We ran QSGW with the vertex on Cu2ZnSiS4 (space group Pmn21) and found that its smallest direct gap in vertex-corrected quasiparticle self-consistent GW is 2.90 eV. Experiment gives Cu2ZnSiS4 (Pmn21) a smallest direct gap of 3.32 eV (wurtz-stannite, 300 K).